Fe2Co3 (R-3m) by DFT-r2SCAN → NN Fe–Co separation 2.43 Å
MgGe2Br6 (C2/m) by r2SCAN+rVV10 → conduction-band effective mass 0.52 m0
Cl6 Cu1 Fr2 Mn1 (#139) by r2SCAN+U+rVV10 → enthalpy of formation -1.65 eV per atom
La2Zn12Al5 (R-3m) by DFT-r2SCAN → elastic modulus c11 145 GPa, elastic modulus c12 55.1 GPa, elastic modulus c13 54.7 GPa, elastic modulus c33 140 GPa, elastic modulus c44 39.2 GPa, elastic modulus c14 4.3 GPa